revPBE+D3(BJ) run on AgCu3O2 (silver copper oxide) (R-3m, rhombohedral), neutral hydrogen interstitial, 24-atom host supercell, chemical potentials taken from the elemental phases (remark: doubtful: it includes the strain energy of another functional's geometry) finished: formation energy = 0.9 eV
PBE run on intermetallic Ti2IrCo (P4/mmm, tetragonal), neutral cobalt antisite on the titanium site, 32-atom host supercell, chemical potentials taken from the elemental phases (remark: doubtful: the run may have ended in a false, metastable or unconverged electronic or spin state) finished: formation energy = 1.3 eV
PBE+D3(BJ) run on Mg4H2O5 (P-3m1, trigonal), neutral missing oxygen atom (site 2 of 3), 44-atom host supercell, chemical potentials taken from the elemental phases finished: formation energy = 3.9 eV
RPBE run on Ti4CN3 (Cmmm, orthorhombic), neutral missing nitrogen atom (site 1 of 2), 32-atom host supercell, chemical potentials taken from the elemental phases (remark: doubtful: it includes the strain energy of another functional's geometry) finished: formation energy = 2.3 eV
r2SCAN run on TiTa2N3 (titanium tantalum nitride) (I4/mmm, tetragonal), neutral missing nitrogen atom (next to 5 Ta and 1 Ti), 30-atom host supercell, chemical potentials taken from the elemental phases (remark: doubtful: it includes the strain energy of another functional's geometry) finished: formation energy = 0.4 eV
PW91 run on intermetallic MoAl5 (P6322, hexagonal), neutral hydrogen interstitial, 36-atom supercell, Al-rich conditions (remark: doubtful: it includes the strain energy of another functional's geometry) finished: formation energy = 0.5 eV
MACE-MPA-0 (machine-learned potential) run on chalcopyrite MgSiAs2 (I-42d), neutral Mg vacancy, 32-atom cell, from the pure elements finished: formation energy = 2.3 eV
PBE+D3(BJ) run on Sb4SeTe5 (P1), neutral Se interstitial, 30-atom cell, from the pure elements finished: formation energy = 1.4 eV
PET-MAD-S 1.6+D3(BJ) (machine-learned potential) run on gallium(II) sulfide (R-3m, rhombohedral), neutral interstitial sulfur, 28-atom supercell, S-rich conditions finished: formation energy = 2.0 eV
WC run on ordered Ge0.5Si2.5C (Amm2, orthorhombic), neutral hydrogen interstitial, 32-atom host supercell, chemical potentials taken from the elemental phases (remark: doubtful: it includes the strain energy of another functional's geometry) finished: formation energy = 0.9 eV
PBE run on GeSi2O6 (C2), neutral Li interstitial, 36-atom cell, from the pure elements (remark: doubtful: it includes the strain energy of another functional's geometry) finished: formation energy = 0.0 eV
MACE-MPA-0 (machine-learned potential) run on simple cubic germanium, neutral nitrogen interstitial, 32-atom host supercell, chemical potentials taken from the elemental phases finished: formation energy = 2.7 eV
PET-OMat-S (machine-learned potential) run on MgZn2O3 (magnesium zinc oxide) (P3m1, trigonal), neutral missing magnesium atom, biaxially strained by +0.75% in the (0001) plane ({111} in cubic notation), cell of 24 atoms, elemental reference states finished: formation energy = 7.9 eV
PBE run on MgCdSSe (Pmm2, orthorhombic), neutral missing cadmium atom, 32-atom host supercell, chemical potentials taken from the elemental phases (remark: doubtful: it includes the strain energy of another functional's geometry) finished: formation energy = 3.6 eV
r²SCAN+D3(BJ) run on InBP2 (R3m, rhombohedral), neutral missing indium atom, 28-atom host supercell, chemical potentials taken from the elemental phases (remark: doubtful: it includes the strain energy of another functional's geometry) finished: formation energy = 0.3 eV
PBE+D3(BJ) run on Bi3Sb3Te4Se2 (P3m1, trigonal), neutral missing antimony atom (site 1 of 3), 36-atom host supercell, chemical potentials taken from the elemental phases (remark: doubtful) finished: formation energy = 1.3 eV
MACE-MPA-0 (machine-learned potential) run on CuAu-ordered InAlAs2 (P-4m2), neutral As vacancy, 32-atom cell, from the pure elements finished: formation energy = 2.5 eV
PBE+D3(BJ) run on PdAs2 (I4/mmm), neutral As interstitial, 27-atom cell, As-rich finished: formation energy = 1.3 eV
PBE run on ZnLa2TiO6 (zinc lanthanum titanium oxide) (R-3, rhombohedral), neutral missing lanthanum atom, 30-atom host supercell, chemical potentials taken from the elemental phases finished: formation energy = 11.7 eV
PBEsol run on SnTe (R-3m), neutral Sn vacancy, under +0.75% of biaxial strain in the (0001) plane, 32-atom cell, Te-rich finished: formation energy = 0.5 eV
PBEsol+D3 run on ordered Cd0.25Hg0.75Se (P-42m, tetragonal), neutral missing cadmium atom, 32-atom supercell at -0.5% equibiaxial strain parallel to (001), pure elements as reservoirs (remark: doubtful: it includes the strain energy of another functional's geometry) finished: formation energy = 2.8 eV
r2SCAN run on ordered TaAs0.5P0.5 (Imm2, orthorhombic), neutral missing tantalum atom (next to 4 As and 2 P), 36-atom host supercell, chemical potentials taken from the elemental phases finished: formation energy = 3.7 eV
PET-OMat-S (machine-learned potential) run on Hf2ZrS3Se3 (P3m1, trigonal), neutral selenium antisite on the hafnium site (next to 3 S and 3 Se), 36-atom host supercell, chemical potentials taken from the elemental phases (remark: doubtful: it includes the strain energy of another functional's geometry) finished: formation energy = 5.3 eV
PBE run on ordered Si0.5Ge0.5 (R-3m, rhombohedral), neutral missing germanium atom, 52-atom supercell, Ge-rich conditions (remark: doubtful) finished: formation energy = 3.2 eV